[DFT-r2SCAN] BaCa3Al8 in No. 156: states at the Fermi level per eV per atom of its element (Ba 5d) = 0.51, states at the Fermi level per eV per atom of its element (Ca 3d) = 0.41, states at the Fermi level per eV per atom of its element (Al 3p) = 0.36